First-principles data

Formula  Space group  Case  Method  Third-order force as a percentage of the second-order force for classical thermal displacements  Percentage contribution of four-phonon processes to the scattering of heat-carrying phonons  Percentage of lattice thermal conductivity from wave-like tunnelling
BaGeSi₃O₉  P6̄c2, No. 188  temperature: 600 K  r2SCAN  18  13  29
AgTiTeO₆  C2/c, No. 15  temperature: 300 K  r2SCAN  15  8  4
BaVO₂(AsO₄)  P2₁/c, No. 14  temperature: 600 K  r2SCAN  22  24  46
Cs₃AuSi₄  Pmmn, No. 59  temperature: 300 K  r2SCAN  22  17  12